Calculated properties

r²SCAN run on Ta2NbW4Re2 [I4/mmm, No. 139], (0 0 1)-oriented surface finished: γ_surf = 3.79 J m⁻²
HSE06+D3 run on Cd9(OH)2I2Cl4F10 [P-3m1, No. 164] finished: net magnetization = 0.00 μ_B/atom
r2SCAN+rVV10 run on layered perovskite distrontium titanate finished: ΔHf = -3.42 eV/atom; vs measured: formation enthalpy -2309.2 kJ/mol (298 K)
r²SCAN run on La2N3 [Cmcm, No. 63], (1 0 0)-oriented surface finished: work function Φ = 2.07 eV
r²SCAN run on Ga15Si2N15 [R3m, No. 160] finished: shear modulus G = 106 GPa, Young's modulus E = 265 GPa
r²SCAN run on KCa2Mo2O8(OH)·H2O [Cm, No. 8] finished: V/N = 14.2 Å^3/atom
r2SCAN+rVV10 run on Pt2Se3S [P-3m1, No. 164] finished: ΔHf = -0.44 eV/atom
r²SCAN run on ThCr4C4 [I4/m] finished: V/N = 11.5 Å^3/atom
r²SCAN run on weberite calcium pyroantimonate, (1 1 0)-oriented surface finished: γ_surf = 1.34 J m⁻²
r²SCAN run on LiHf7Si7Te7 [P2/c, No. 13] finished: net magnetization = 0.00 μ_B/atom
r²SCAN run on Pb2TiOF6 [C2/m, No. 12] finished: ΔHf = -2.94 eV/atom
r²SCAN run on Cu2Mg7Ti9N18 [C2/m, No. 12] (remark: the magnetic order is undecided) finished: net magnetization = 0.06 μ_B/atom
r²SCAN run on K2Ta5N8 [P2/m] finished: V/N = 12.6 Å^3/atom
r²SCAN run on KPd4Se2Br4 [P-42m, No. 111] finished: density = 5.32 g/cm³, ΔE vs. competing phases = 39 meV atom⁻¹, E_coh per atom = 3.17 eV/atom, DOS(EF) = 0.24 per eV per atom
r²SCAN run on KAlSb4 [Pnma, No. 62], (1 0 2)-oriented surface (remark: perhaps lowered by a distortion) finished: γ_surf = 0.47 J m⁻²
r²SCAN run on Ag2UO4 [Cmce] finished: density = 8.33 g/cm³, ΔE vs. competing phases = -18 meV atom⁻¹, E_coh per atom = 5.15 eV/atom
r²SCAN run on Ca6Y2O9 [P-31m, No. 162] finished: shear modulus G = 70 GPa, Young's modulus E = 173 GPa
r²SCAN run on K2ZrO2(O2) [C2/c] finished: calculated VBM–CBM gap = 3.97 eV
HSE06 run on Y7TiGeW7O32 [P1, No. 1] finished: V/N = 12.4 Å^3/atom
r2SCAN+U run on Co8OsO4(SO4)7 [P1, No. 1] (remark: the magnetic order is undecided) finished: maximum local magnetic moment = 2.78 μB, Js = 0.13 T, E(lowest non-FM order) − E(FM) = -58 meV per magnetic atom
r²SCAN run on Y2GaVO6 [P21/c, No. 14] finished: net magnetization = 0.00 μ_B/atom
r²SCAN run on CsTi2TaS6 [P63/mcm, No. 193] finished: bulk modulus = 33 GPa
r²SCAN run on Y3BiO7 [Cmcm, No. 63] finished: ΔHf = -2.99 eV/atom
HSE06 run on KSiAsTe [Pca21, No. 29] finished: calculated minimum direct energy gap = 2.40 eV, calculated band gap including spin-orbit coupling = 1.87 eV
r²SCAN run on LiCaMgSiN3 [C2/m, No. 12], (1 1 1)-oriented surface finished: γ_surf = 1.35 J m⁻²
r²SCAN run on Hf3Zr2Nb3N8 [Im-3m, No. 229] finished: ΔHf = -1.62 eV/atom
r²SCAN run on CaY4O4TeF4 [P4/mmm, No. 123] finished: density = 5.10 g/cm³, ΔE vs. competing phases = 17 meV atom⁻¹, E_coh per atom = 6.42 eV/atom
r²SCAN run on NiIrIn3 [P21/m, No. 11], (2 0 1)-oriented surface (remark: on (201), with the saddle 0.43 eV below the gas) finished: r2SCAN activation energy for H2S dissociation from the gas phase = 0.00 eV
r²SCAN run on CuNiO2 [I41/amd] finished: bulk modulus = 188 GPa
r²SCAN run on Cu2GeSe2S [Imm2], (101) surface finished: γ_surf = 0.30 J m⁻²
r²SCAN run on NiPt3Al6 [P-3m1], (0001) surface, no spin finished: γ_surf = 1.64 J m⁻²
r²SCAN run on orthorhombic CaVO3 [Pnma, No. 62], no spin finished: calculated VBM–CBM gap = 0.00 eV